With PBE0-D3(BJ), we obtain for gaseous IrHF4 (remark: spin-orbit coupling is treated only roughly; a ground state's spin is unsure) an energy of the BS singlet above the triplet of 8.1 kJ/mol.

With rev-vdW-DF2 with HSE06 band edges, we obtain for Mg on Be's site in wurtzite BeO [P63mc] (with the pure elements as reservoirs) (remark: not converged with the cell's size; not checked against measurements) a formation energy ΔEf with the Fermi level at the center of the bandgap of 1.56 eV and a q minimizing the formation energy E_f(q) at EF = Eg/2 above the VBM of 0.00 e.

Calculations on t-ZrO2 (space group P42/nmc) co-doped with 6.25% Al and 6.25% Gd on cation sites plus 3.12% compensating V_O per O site (zero stress, one Zr28Al2Gd2O62 special quasirandom structure (SQS)) with r2SCAN+rVV10 yield an effective coordination number of oxygen of 3.2 and a mean O bond length of 2.128 Å.

Calculations on H_i–F_S in 2H-MoS2 [P6_3/mmc, #194] (2H polytype, at the measured lattice, charge 0, Cs symmetry, local vibrational mode: the 2nd highest of 3) with RPBE yield a harmonic wavenumber ν̃ of 779 cm-1.

With rev-vdW-DF2//r2SCAN+rVV10, we obtain for the etch step H(g) → H (on the site's own Si), with the surface's Si-Si (the named bond) parted, which frees SiH2(OH)2 (the first reaction of H• near the Si-Si back bond of (*Si)SiH(OH)2) on Si(111) terminated with one H per outermost Si atom (A = 1.15 nm² per surface cell) (remark: not checked against measurements; its electronic state is in doubt) a product energy with respect to the separated reactants of -1.35 eV.

With HSE06 ΔSCF on r2SCAN geometries, we obtain for O_i–O_i in beta-Si3N4 [P6_3/m, #176] (charge -2, on the N site with 3 Si at 1.73 to 1.74 Å, atom: O with 2 Si at 1.61 to 1.76 Å, part of the defect) (remark: such values missed their lab check) an O 1s XPS chemical shift vs. O on the N site (q = +1) of -4.36 eV.

With B2GP-PLYP-D3(BJ)//ωB97X-D3(BJ), we obtain for the gas-phase dissociative electron attachment e⁻ + GeMe(NH2)2 → Ge(NH2)2 + CH3⁻ (remark: not checked against measurements) a thermochemical reaction threshold ΔE(0 K) of 1.04 eV.

Calculations on La2Al3Ge4 [Cmce, #64] (DFT-r2SCAN optimised structure, a0 < c0 < b0) with DFT-r2SCAN yield a mean Fermi velocity vF of 6.17 ×10⁵ m/s.

With LAK + Boltzmann transport with a constant mean free path, we obtain for Hf5CuPb3 [P6_3/mcm, #193] (geometry optimized at the r²SCAN level) (remark: the same calculation in r2SCAN missed its lab check; may not be converged; so anisotropic that a polycrystal's value can lie far from the mean) an effective carrier density derived from the magnitude of the averaged Hall coefficient at 295 K of 3.11 ×10²² cm⁻³ and a carrier Hall mobility normalised to a mean free path of 1 nm at 295 K of 1.06 cm²/Vs.

Calculations on the reaction CH3CHCH3* → CH3CCH3* + H* on Si-terminated C49-TiSi2(021) (axes a < c < b) with rev-vdW-DF2 (remark: the saddle has no imaginary mode on a rigid slab) yield a length of the breaking C-H bond in the transition state of 1.94 Å, a Q_ads^TS (Bader, net) of -1.32 e and a ZPE(TS) − ZPE(reactant state) of -0.16 eV.

Calculations on the gas-phase dissociative ionization e⁻ + SnCl(NMe2) → SnCl + NMe2⁺ + 2 e⁻ with PBE0-D3(BJ)//ωB97X-D3(BJ) (remark: not checked against measurements; a ground state's spin is unsure; the ion is taken intact, though it has a lower isomer) yield a thermochemical reaction threshold ΔE(0 K) of 11.36 eV.

With RPBE, we obtain for C solute occupying an interstice in the Σ9 (114)/[1-10] symmetric tilt GB of bcc W (0 K tensile test normal to the GB at fixed cross section, one C solute per 0.21 nm² of GB, bicrystal model with 34 sites, 4.5 Å smallest width and 13 Å GB spacing, elongation relative to the clean bicrystal, tension positive) a normal stress at 0% elongation of -3.1 GPa, a normal stress at 3% elongation of 9.6 GPa, a normal stress at 6% elongation of 19.8 GPa, a normal stress at 9% elongation of 27.7 GPa, a normal stress at 12% elongation of 33.3 GPa and a normal stress at 15% elongation of 37.1 GPa.

With PBEsol on r2SCAN geometries, we obtain for the γ-line for a rigid shift of 1/3[-12-10] on the (10-10) plane of GaN [P6_3mc, #186] (d = 1.84 Å between the planes either side of the cut, nh = 10×10²⁰ cm^-3) (remark: not checked against measurements) an unstable stacking fault energy γ_usf with relaxation only normal to the slip plane of 2327 mJ/m².

With DFT-HSE06, we obtain for O-deficient site (V_O) with 2 H added, close to the a-Al2O3/a-InGaZn4O7 interface (0.2 Å into the a-Al2O3 from interface 1) (remark: one site in one model; shallow levels aren't counted; the passivant doesn't stay bonded at the defect; a nearby site is lower; a lower state of another sort isn't counted; its depth differs with its charge) a stable defect charge at EF − EV = 0, with EV that of a-InGaZn4O7 of 4 e and a q at EF = E_CBM of amorphous InGaZn4O7 of 2 e.

With r2SCAN-D4//PBE0-D3(BJ), we obtain for the gas-phase reaction SeBr2 + H2O → SeBr(OH) + HBr (remark: not checked against measurements) a ΔH_rxn at 298 K of 60.0 kJ/mol.

Calculations on an O atom (bonded to 3 In at 2.09 to 2.25 Å) in a-In2O3 (melt-quench model no. 1, without defects) with r2SCAN with semicore states (remark: such values missed their lab check; a learned potential made the glass) yield a nuclear quadrupole coupling constant C_Q of ¹⁷O of 4.96 MHz.

With transition-state theory on PBEsol with r2SCAN+rVV10's prefactor, we obtain for a single Cu adatom on the Ir(111) surface (remark: the same calculation in r2SCAN+rVV10 missed its lab check on barriers) an adatom hop rate per path along the easy diffusion direction at 25 °C of 4.3e+09 s⁻¹, an adatom hop rate per path along the easy diffusion direction at 100 °C of 1.5e+10 s⁻¹ and an adatom hop rate per path along the easy diffusion direction at 250 °C of 6.3e+10 s⁻¹.

Calculations on the sublimation 1/2 Ti2(OiPr)4Cl4(s) → TiC6Cl2H14O2(g) (molecular solid, space group: P21/c, formula units per primitive cell: 2) with r2SCAN-D4//rev-vdW-DF2 (remark: the same calculation in rev-vdW-DF2 missed its lab check on differences between like compounds) yield an energy of sublimation in the static-lattice approximation of 102.8 kJ/mol and a sublimation enthalpy ΔH_sub at 298 K of 97.6 kJ/mol.

With DFT-r2SCAN, we obtain for an O atom (bonded to 4 In; 2.96 Å from the defect) at an O vacancy holding one H (charge -1; as H on metal; the missing O was bonded to 3 In and 1 Ga; nearest metals Ga at 1.7 Å, In at 2.4 Å, In at 2.6 Å, In at 2.9 Å and In at 3.4 Å) in amorphous indium gallium zinc oxide with an atomic ratio of In:Ga:Zn = 3:1:1 (remark: such values missed their lab check; a learned potential made the glass; it may ionize in a larger cell; metals trap two of the electrons, and in HSE06 such forms are almost never as stable as charge +1; includes a lasting rearrangement of the glass) a nuclear quadrupole coupling constant C_Q of ¹⁷O of 1.42 MHz and an EFG asymmetry parameter η of 0.47.

With DFT-r2SCAN, we obtain for an O atom (bonded to 1 In, 1 Ga and 1 Zn; 2.65 Å from the defect) at interstitial H (charge -1; as H on metal; nearest metals In at 1.9 Å, In at 2.0 Å, In at 2.2 Å, Zn at 2.9 Å and Ga at 3.2 Å) in amorphous indium gallium zinc oxide with an atomic ratio of In:Ga:Zn = 2:2:1 (remark: not checked against measurements; a learned potential made the glass; usually not the lowest form at this charge; without the cell's charged background, about 0.2 eV higher per unit of positive charge; with the core hole its sign may differ) an O 1s BE shift (initial state only) vs. mean O BE of the defect-free film of -0.68 eV and an O 1s BE shift (initial state only, same atom, defective minus pristine) of -0.29 eV.

Calculations on C2H4(ads) → 2 CH2(ads) on Ru(10-15) with r2SCAN+rVV10//rev-vdW-DF2 (remark: the same calculation in rev-vdW-DF2 missed its lab check) yield an activation energy from the adsorbed reactant of 1.16 eV and an apparent activation barrier, referenced to the gas-phase reactant of -0.87 eV.

With B2GP-PLYP-D3(BJ)//ωB97X-D3(BJ), we obtain for gaseous AlHEt (name: ethylhydridoaluminium) an adiabatic IP of 6.47 eV.

Calculations on the gas-phase dissociation RuCp(SiH3)(CO)2⁻ → Ru(SiH3)(CO)2 + Cp⁻ with ωB97M-V//ωB97X-D3(BJ) (remark: not checked against measurements) yield a ΔE of dissociation at 0 K of 3.05 eV.

With HSE06 ΔSCF on r2SCAN geometries, we obtain for an O atom (of a hydroxyl; neighbours Zn at 2.08 Å (which has 4 O), Zn at 2.13 Å (4 O), In at 2.17 Å (5 O); H at 0.971 Å; 0.97 Å from the defect) at interstitial H (charge -1; as a hydroxyl; nearest metals Zn at 2.5 Å, In at 2.6 Å, Zn at 2.6 Å, In at 3.0 Å and Zn at 3.0 Å) in amorphous InGaZnO4 of low density (4.75 g/cm³) (remark: a learned potential made the glass; it may ionize in a larger cell; metals trap two of the electrons, and in HSE06 such forms are almost never as stable as charge +1; without the cell's charged background, about 0.2 eV higher per unit of positive charge) an O 1s core-level binding energy shift relative to the O average in the defect-free film of 1.67 eV.

Calculations on the reaction Ti-O + H2O → Ti-OH + H-O of one molecule with one Ti-O bond in TiO2 (amorphous) (average of 3 typical bonds) with rev-vdW-DF2 on r2SCAN+rVV10 geometries (remark: barely checked against measurements; a learned potential made the glass; probably about 0.2 eV too low, to judge by coupled cluster on molecules; the search is unsure in glasses with a metal; at some sites the attacked bond doesn't fully break; at some sites a higher saddle may lie on the way) yield an energy of the transition state with respect to the separated reactants (free molecule and glass) of 1.27 eV.

Calculations on La on Ti's site in amorphous TiN (mean over sites) with DFT-r2SCAN (remark: not checked against measurements; a learned potential made the glass) yield a substitutional formation energy referenced to bulk La and bulk Ti of 1.78 eV.

With DFT-r2SCAN, we obtain for Y2Ni3Si5 [Ibam, #72] (at the r2SCAN equilibrium geometry, lattice constants ordered c < a < b) a mean Fermi velocity vF of 5.51 ×10⁵ m/s.

With PBE0-D3(BJ), we obtain for gaseous [Y(NEt2)3]2 a magnitude of the dipole moment of 0.80 D, an E(HOMO) of -5.30 eV, a calculated HOMO–LUMO gap of 4.98 eV, a ZPE of 2174.5 kJ/mol, a standard molar entropy at 298 K of 1117 J/(mol K) and a harmonic wavenumber of the most intense infrared absorption of 2948 cm-1.

With PBEsol on HSE06 geometries, we obtain for the model's only In atom bonded to two As, one H and one O in the InAs in a stack of In-terminated InAs(001)/Al2O3 heterostructure (remark: atoms' shifts narrowly missed their lab check; one small model of the interface) an initial-state In 3d binding-energy shift (relative to the mean line inside the InAs) of -0.62 eV.

Calculations on the reaction ZnBr* + F* + HBr(g) → ZnBr2* + HF(g) at a top Zn atom (originally bonded to 5 F) on ZnF2(110) surface (A = 1.65 nm² per surface cell) with HSE06-D3(BJ)//r2SCAN+rVV10 (remark: not checked against measurements) yield a ΔE_uptake of the ligand of -0.49 eV.

With RPBE-D3//r2SCAN+rVV10, we obtain for adsorbed PH3 on a fluorinated wz-ZnO (10-10) surface carrying 11.9 F atoms per nm² (undissociated, 0.75 molecules/nm²) (remark: not checked against measurements; the surface is metastable, as it has a lower form; a bond of the surface opens) an adsorption energy E_ads (negative = exothermic) of -0.74 eV.

With optB88-vdW//r2SCAN+rVV10, we obtain for the reaction C3H9OSi* + H2 → C3H10OSi + H* at a full inhibitor layer of (dimethylamino)trimethylsilane (bound by SiMe3(NMe2) + H* → SiC3H9* + C2H7N; 2.5 per nm²) on amorphous HfO2 with 6.7×10¹⁴ OH/cm² (slab cell with a surface area of 1.19 nm²) (remark: r2SCAN+rVV10 missed its lab check on layers' densities and losses; one patch of a glass that a learned potential made) an activation energy Ea referenced to the adsorbed state of 1.75 eV, an apparent barrier (transition state vs. separated reactants) of 1.58 eV, a ΔE_rxn (separated reactants → adsorbed products) of 1.57 eV, a net reaction energy with reactants and products at infinite separation of 2.15 eV and a gaseous product desorption energy of 0.58 eV.